Crystal, Space group, System, Functional, Remark, Result
bixbyite In₂O₃, -, "Tc on the In site, charge +3, spin 1/2, on the In site with 6 O at a mean 2.19 Å, about C2 symmetry, nucleus: In with 6 O at 2.10 to 2.34 Å, 3.4 Å from the atom with the most spin, mean of 2 alike", r2SCAN on HSE06 geometries, -, ¹¹⁵In nuclear quadrupole coupling constant 139 MHz; spin density integrated over the atom's Voronoi cell 0.009 electrons
clean InN(112̄0) surface, -, "reaction Al(CH3)3(g) → Al(CH3)2* + CH3* (dissociative adsorption; Al(CH3)2 goes to the N atom and CH3 to the In atom) at two bonded surface atoms (bare In and bare N), 1.40 nm² simulation cell", r2SCAN+rVV10, the saddle covers only part of the step; the saddle may be that of another motion, "change in activation energy on including ZPE, with the adsorbed state as the initial state -0.07 eV; ΔZPE of the transition state relative to the separated reactants 0.02 eV"
"indium zinc oxide (amorphous, 5 In per 1 Zn)", -, "In atom (bonded to 5 O at 2.06 to 2.21 Å) (the lower in coupling of 2 such), sample 5, generated by quenching, no defect introduced", r2SCAN meta-GGA, "such values missed their lab check, which had only other elements; a learned potential made the glass", ¹¹⁵In nuclear quadrupole coupling constant (C_Q) 209 MHz; electric field gradient asymmetry parameter 0.10
reaction SiO* → O* + Si* on Si-terminated Mo3Si(110) precovered with 17.7 Si per nm², -, periodic surface cell of 1.35 square nanometres, harmonic transition-state theory on r2SCAN+rVV10//rev-vdW-DF2, "the same calculation in rev-vdW-DF2 missed its lab check on clean surfaces' barriers; the surface itself rearranges; the barrier may be too high, as the path starts above the reactants' lowest state; the search may have missed a lower arrangement of the layer", "decadic logarithm of the forward rate coefficient in s⁻¹ at 200 °C 2.7; decadic logarithm of the forward rate coefficient in s⁻¹ at 300 °C 4.4; decadic logarithm of the forward rate coefficient in s⁻¹ at 400 °C 5.7; log10 of the reverse rate constant in s⁻¹ at 300 °C, per site at unit coverages 1.9"
clean GaSb(110) surface, -, "etch step *SbH2 + *SbH → *Sb + SbH3(g) (SbH3 forming from SbH2 and a neighbouring SbH; once the site has reacted with 3 HBr), lateral cell size: 1.58 nm²", r2SCAN+rVV10, the path doesn't form the gaseous product, "Sb-H distance at the transition state (a bond that the reaction forms) 1.88 Å; antimony–hydrogen separation in the transition state for the bond that breaks 2.43 Å; Sb···Ga distance in the TS, shorter of the two bonds that break 2.64 Å; transition-state Sb-Ga bond length, longer of the two bonds broken 2.75 Å; lower limit on the imaginary-mode frequency νi at the saddle point 368 cm-1"
Ti_Si defect near the polar-face SiO₂/4H-SiC interface, -, "1.3 Å into the 4H-SiC from interface 2, the C face, (000-1), of 4H-SiC against SiO2, at a site bonded to 4 C, Fermi level at the VBM of 4H-SiC, against hcp Ti and Si", r2SCAN meta-GGA, one site in one model; includes a wider rearrangement of the stack; its depth differs with its charge; not checked against measurements, E^f (q = -2) 5.53 eV
"gallium zinc oxide (amorphous, 1 Ga per 2 Zn)", -, "O atom (bonded to 1 Ga and 2 Zn; 3.16 Å from the defect) at an O vacancy (charge 0; the missing O was bonded to 1 Ga and 2 Zn; nearest metals Ga at 1.5 Å, Zn at 1.5 Å, Zn at 1.9 Å, Ga at 3.0 Å and Zn at 3.3 Å)", r2SCAN meta-GGA, "such values missed their lab check; a learned potential made the glass; the sign means little, as η is near 1", C_Q(¹⁷O) 3.17 MHz; electric field gradient asymmetry parameter 0.92
CaF2, Fm-3m, "interstitial Sn, in the lowest form on its migration path", r2SCAN meta-GGA, depends on the cell's size; a rival form or path lies close; not checked against measurements, "lowest eigenvalue of the elastic dipole tensor in charge state +2, with the Fermi level at the VBM (positive for lattice expansion) 16.0 eV; intermediate principal component of the defect elastic dipole in charge state +2, Fermi energy at the valence-band maximum, positive for a defect that expands the host 16.0 eV; P1 in the +2 charge state for EF = Ev (elastic dipole principal values ordered P1 ≥ P2 ≥ P3, positive for dilatation of the crystal) 18.2 eV"
Sc(i-C3H7)Cl₂(g) + e⁻ → ScCl₂(g) + i-C3H7⁻(g), -, -, CCSD(T)//ωB97X-D3(BJ), not checked against measurements, 0 K thermochemical threshold energy 3.31 eV
adsorbate-free Cu(100), -, "Cl atom (bonded to Si, and to Cu of the surface) of intact adsorbed SiMe3Cl, adsorbed at an areal density of 0.99/nm²", r2SCAN on r2SCAN+rVV10 geometries, -, "atoms-in-molecules (AIM) charge on Cl in the ground state -0.77 e; Bader charge on Cl in the core-hole state, including the charge of the hole -0.10 e; Bader electron gain ΔN of the adsorbate in response to core ionization (overestimates the transferred charge) 0.30"
diffusion of the pair of substitutional S and a vacancy on Ru sites along the Σ5 (310)[001] symmetric tilt grain boundary in CsCl-type RuAl, -, -, r2SCAN meta-GGA, "not checked against measurements; may depend on the cell's width; the defect's lowest form includes an antisite, and might come apart", E_seg relative to the same defect in bulk RuAl (negative = bound) -2.47 eV
"iodine-doped cubic-phase ZnS (F-43m) (I on 1.56% of S sites, 4.0×10²⁰ I atoms per cm³)", -, "neutral dopants arranged periodically, cell fixed to the undoped r2SCAN cell", r2SCAN meta-GGA, not checked against measurements, SOC correction to EF − EC in a rigid-band model of the pristine host at equal electron density 0.000 eV